Computed values

- SbBPAs (Pmm2): MS-PBEl volume per atom 22.4 Å³ per atom
- Zr2CO (R-3m), +0.5% uniaxial strain along [0001]: AM05 volume per atom 12.4 Å³ per atom
- MnAgZnIn (P4mm), -1.5% uniaxial strain along [110]: DFT (PBEsol) (remark: doubtful: it relaxed to a cell whose proportions differ from the given one's by over 8%; without LO-TO splitting) top zone-centre optical mode 221 cm^-1
- CdPtH6 (R-3): SevenNet-l3i5 (machine-learned potential) (remark: without LO-TO splitting) top zone-centre optical mode 1796 cm^-1
- CuSnP2 (I-42d): SCAN density of states N(E) averaged over approximately EF ± 0.2 eV 0.492 states/eV per atom
- TiAlO3 (R-3), +0.5% biaxial strain in the (0001) plane: DFT (PBEsol) (remark: without LO-TO splitting) top zone-centre optical mode 708 cm^-1
- Nd2PtCu (Amm2): r2SCAN meta-GGA E_f -0.72 eV/atom
- Mg4IrAgGe2 (P-6m2): HSE06 hybrid DFT volume per atom 18.2 Å³ per atom